We ran r²SCAN+rVV10 and r²SCAN on Mg2CdTeSe2 (No. 36) and found that its electron Fröhlich coupling constant is 0.621, its electron polaron binding energy is 19 meV, its electron polaron effective mass is 0.21 m₀, its Fröhlich coupling constant α for holes is 1.45, its polaronic binding energy of a hole is 45 meV and its average energy of the polar longitudinal-optic modes is 31 meV.